First-principles data

Formula, Space group, System, Functional, Remark, Result
orthorhombic Mo1 V11 (0 0 1), No. 71, 19.0 Å slab, r2SCAN meta-GGA, -, density of states within about 0.2 eV of the Fermi level 1.510 states/eV per atom
monoclinic Pd5 Sn1 (1 0 0), No. 12, 16.5 Å slab, HSEsol, -, density of states within about 0.2 eV of the Fermi level 0.345 states/eV per atom
orthorhombic Pt1 Pu1, No. 63, -, PBEsol+SOC, -, "density of states within about 0.2 eV of the Fermi level 3.137 states/eV per atom; largest spin moment on one atom 4.620 μB; largest orbital moment on one atom, in size 2.629 μB"
rock-salt indium monoselenide, -, -, TASK, -, density of states within about 0.2 eV of the Fermi level 0.458 states/eV per atom; mean Fermi velocity 8.623 10⁵ m/s
Ni7In3, C2/m, -, OFR2, -, density of states within about 0.2 eV of the Fermi level 0.785 states/eV per atom
In3GaAs2Sb2, C2/m, "(100) surface, 20.1 Å film", DFT-LDA, -, density of states within about 0.2 eV of the Fermi level 0.532 states/eV per atom
YCu4Zn2, I4/mmm, "(101) surface, 11.6 Å film", r2SCAN meta-GGA, -, density of states within about 0.2 eV of the Fermi level 0.489 states/eV per atom
monoclinic Au1 Ni6 Zn5 (0 0 1), No. 10, 18.7 Å slab, r²SCAN+rVV10, -, density of states within about 0.2 eV of the Fermi level 0.406 states/eV per atom
Nb6CP2, C2/m, "(110) surface, 12.7 Å film", DFT (PBEsol), -, density of states within about 0.2 eV of the Fermi level 0.682 states/eV per atom
monoclinic Co5 Pt2 (0 0 1), No. 12, 11.4 Å slab, r2SCAN meta-GGA, -, density of states within about 0.2 eV of the Fermi level 0.769 states/eV per atom; spin polarisation near the Fermi level -65.60 %; largest spin moment on one atom 2.237 μB
orthorhombic Co1 Pd5 (1 0 0), No. 65, 3.8 Å slab, HSE06 hybrid DFT, -, density of states within about 0.2 eV of the Fermi level 0.350 states/eV per atom; spin polarisation near the Fermi level -47.26 %; largest spin moment on one atom 2.575 μB
orthorhombic Au3 Ca2 Y1, No. 65, -, HSE06 hybrid DFT, -, density of states within about 0.2 eV of the Fermi level 0.538 states/eV per atom
orthorhombic Cr1 Mo4 W4 (1 1 0), No. 69, 8.0 Å slab, DFT (PBEsol), -, density of states within about 0.2 eV of the Fermi level 1.012 states/eV per atom
orthorhombic Ir1 Pd1 Si2, No. 26, -, BEEF-vdW, -, density of states within about 0.2 eV of the Fermi level 0.215 states/eV per atom
tetragonal Co1 Pt1 Zr4 (1 0 1), No. 124, 4.1 Å slab, DFT (PBEsol), -, density of states within about 0.2 eV of the Fermi level 1.286 states/eV per atom
ScNb2B6, P6/mmm, "(10-10) surface, 9.3 Å film", DFT-LDA, -, density of states within about 0.2 eV of the Fermi level 0.348 states/eV per atom
monoclinic As1 In4 Sb3 (0 1 0), No. 12, 6.2 Å slab, r2SCAN meta-GGA, doubtful, density of states within about 0.2 eV of the Fermi level 0.528 states/eV per atom
monoclinic Sb2 Ti8 Zn1 (0 0 1), No. 12, 6.4 Å slab, DFT (PBEsol), -, density of states within about 0.2 eV of the Fermi level 1.791 states/eV per atom
monoclinic Ni7 Zn3, No. 12, -, HISS, "doubtful: the run may have ended in a false, metastable or unconverged electronic or spin state", density of states within about 0.2 eV of the Fermi level 0.236 states/eV per atom; spin polarisation near the Fermi level -20.93 %; largest spin moment on one atom 0.981 μB
orthorhombic Co1 Cr3 (0 0 1), No. 63, 6.0 Å slab, DFT (PBEsol), doubtful, density of states within about 0.2 eV of the Fermi level 1.304 states/eV per atom; spin polarisation near the Fermi level 29.42 %; largest spin moment on one atom 1.450 μB
rhombohedral As1 Hf2 P1 (11-20), No. 160, 10.9 Å slab, r²SCAN+SOC, -, density of states within about 0.2 eV of the Fermi level 0.450 states/eV per atom
Mo1 Pt4 W1, -, "(110) thin film, ~8 Å thick, outermost Mo replaced by Ti", HSE06 hybrid DFT, -, density of states within about 0.2 eV of the Fermi level 0.552 states/eV per atom
Cs2RbNbOF5, I4mm, "(100) surface, 13.3 Å film", r2SCAN meta-GGA, "doubtful: the average over energy may be far from the value at the Fermi level itself, and can even change the other way", density of states within about 0.2 eV of the Fermi level 0.611 states/eV per atom
Au2Sb, P63/mmc, "(11-20) surface, 4.2 Å film", r2SCAN meta-GGA, doubtful, density of states within about 0.2 eV of the Fermi level 0.560 states/eV per atom